r²SCAN shifted to the HSE06 gap predicts that tetragonal Cu2BeSiS4 (space group I-42m) has a direct-transition absorption onset at α = 1 × 10⁴ cm⁻¹ of 2.91 eV, a computed energy difference ΔE (absorption onset minus band gap) of 0.20 eV, a direct-transition absorption onset at α = 10 × 10⁴ cm⁻¹ of 4.00 eV, an optical absorption coefficient for vertical transitions at a wavelength of 589 nm of 0.00 per μm and a η_max of an ideal 0.5 μm thick solar cell (direct transitions only) of 5.1 %.